Calculated properties

crystal, functional, remark, result
film of tetragonal HfO₂(101) on trigonal Ge₂Sb₂Te₅(0001), r2SCAN+rVV10, -, work of separation (WoS) 0.408 J m⁻²; shortest interatomic distance across the interface 2.92 angstrom; interface dipole (ID) 0.234 eV
film of cubic Mg₂Ge(111) on tetragonal CuAlS₂(110), r2SCAN+rVV10, -, work of separation (WoS) 0.779 J m⁻²; shortest interatomic distance across the interface 2.39 angstrom; interface dipole (ID) -1.40 eV
film of hexagonal Hf(0001) on hexagonal Co(0001), r2SCAN+rVV10, -, work of separation (WoS) 4.68 J m⁻²; shortest interatomic distance across the interface 2.48 angstrom; ΔΦ (film relative to the substrate) -0.560 eV
Na(110) on Ti-ended Ti2AlN(0001) (211 MAX structure), r2SCAN+rVV10, -, interfacial cleavage energy 1.41 J m⁻²; adhesion work (no more than twice the surface energy of the metal) 0.526 J m⁻²; equilibrium contact angle 0 deg; interface distance d_int 2.85 angstrom
film of cubic YP(100) on cubic RbF(100), r2SCAN+rVV10, this method failed a lab check: work of separation, work of separation (WoS) 0.698 J m⁻²
film of trigonal La₂O₃(011̄1) on hexagonal Nd₂O₃(011̄1), r2SCAN+rVV10, -, work of separation (WoS) 2.02 J m⁻²; shortest interatomic distance across the interface 2.32 angstrom; interface dipole (ID) -0.366 eV
Ag(111) on a LiCl(110) substrate, r2SCAN+rVV10, this method failed a lab check: a work of adhesion's change between two substrates, interfacial cleavage energy 0.470 J m⁻²; adhesion work (no more than twice the surface energy of the metal) 0.474 J m⁻²; equilibrium contact angle 128 deg
film of trigonal TiSe₂(0001) on monoclinic CuNbO₃(021), r2SCAN+rVV10, this method failed a lab check: work of separation, work of separation (WoS) 0.328 J m⁻²
"film of orthorhombic PtGe₂(101) on α-W(110), fit 2", r2SCAN+rVV10, -, work of separation (WoS) 3.67 J m⁻²; shortest interatomic distance across the interface 2.49 angstrom; ΔΦ (film relative to the substrate) -0.155 eV
film of orthorhombic BaSiO₃(001) on rhombohedral GeSb₂Te₄(0001), r2SCAN+rVV10, -, work of separation (WoS) 0.276 J m⁻²; shortest interatomic distance across the interface 3.02 angstrom; interface dipole (ID) -0.300 eV
F-43m BeTe(110) on Fd-3m La2Zr2O7(110), r2SCAN+rVV10, -, work of separation (WoS) 0.962 J m⁻²; shortest interatomic distance across the interface 1.53 angstrom; interface dipole (ID) 1.97 eV
film of tetragonal Ta₂Se(001) on antifluorite Rh₂P(111), r2SCAN+rVV10, -, work of separation (WoS) 1.23 J m⁻²; shortest interatomic distance across the interface 2.46 angstrom; ΔΦ (film relative to the substrate) -1.01 eV